First-principles data

Q: What does r²SCAN+rVV10 give for an S atom (bonded to 2 H, and to Hf of the surface; donating an H bond to O) of intact adsorbed H2S on clean (001) face of HfO$_2$ in the monoclinic phase (coverage 0.95 per nm²) (remark: the surface is metastable, as it has a lower form; at best metastable, as a reacted form is lower)?
A: The shortest bond length S-H is 1.35 Å, the longest bond length S-H is 1.37 Å, the bond length S-Hf (to the surface) is 2.75 Å, the hydrogen-bond length from H to its acceptor (donated to O) is 1.89 Å and the height above the adsorbate-free surface's top heavy atom is 1.6 Å.

Q: What does r²SCAN+rVV10 give for a surface S atom (bonded to 2 H; donating an H bond to S; 1.6 Å above the adsorbate-free surface's top heavy atom) beside reacted aniline (bonded to the surface, from which H2S came loose) on zb-ZnS(110) with one H$_2$S per outermost Zn, 1/3 dissociated into SH + H (coverage 0.82 per nm²) (remark: the surface is metastable, as it has a lower form; other products may be lower)?
A: The shortest bond length S-H is 1.34 Å, the longest bond length S-H is 1.35 Å and the hydrogen-bond length from H to its acceptor (donated to S) is 2.61 Å.